Computed values

| crystal | space group | system | functional | VBM depth below vacuum [eV] |
|---|---|---|---|---|
| Al3PAs2 | I-4m2 | (100) surface, 6.0 Å film | HSE06@PBE | 5.83 |
| In2AlPAs2 (010) | Cm | d_slab = 6.3 Å | HSE06@PBE | 5.59 |